Calculated properties

We ran r²SCAN+rVV10 on La5Si2P2 (space group Cmce, no. 64) and found that its average Bader volume of La is 23.9 Å³, its average Bader volume of Si is 29.2 Å³ and its average Bader volume of P is 31.3 Å³.
We ran r2SCAN on Cs2Ru(NO)(C2O4)Cl3 (space group P-1, no. 2) and found that its number of 5p electrons per cesium atom in filled states is 6.0, its cesium 5p band centre (filled states only, valence band top at zero) is -6.93 eV, its number of 4d electrons per ruthenium atom in filled states is 6.2, its ruthenium 4d band centre (filled states only, valence band top at zero) is -2.75 eV, its number of 2p electrons per carbon atom in filled states is 1.9 and its carbon 2p band centre (filled states only, valence band top at zero) is -6.98 eV.